DFT-r2SCAN gives VPd6Bi (P4/mmm) a magnetic moment per atom of 0.00 μ_B/atom.
r2SCAN+U predicts that ZnFeTi(PO$_4$)$_3$ (R3c, no. 161) has an effective electron mass in the c direction of 38 m0.
DFT-r2SCAN predicts that HoPt$_2$In (P6$_3$/mmc, no. 194) has a mean net atomic charge of Ho from Bader analysis of 1.74 e, a mean net atomic charge of Pt from Bader analysis of -1.19 e and a mean net atomic charge of In from Bader analysis of 0.65 e.
r2SCAN+rVV10 predicts that RbCuCl4 (P21/c) has a conduction-band density-of-states effective mass of 9.2 m0, a N$_c$ at 300 K of 7e+20 per cm³, an E$_{CB2}$ − E$_{CB1}$ of 0.00 eV, a m$_h$* of 7.6 m0, a valence band DOS mass of 7.1 m0 and an effective density of states in the valence band at 300 K of 4.8e+20 per cm³.